According to r2SCAN+rVV10, cubic YMg(100) on tetragonal CdGeAs₂(100) has a shortest interfacial contact distance of 2.61 angstrom and an interface dipole (ID) of -1.44 eV.
According to r2SCAN+rVV10, hexagonal HfB₂(0001) on trigonal BaMg₂Sb₂(0001) has a shortest interfacial contact distance of 2.93 angstrom and an interface dipole (ID) of 1.80 eV.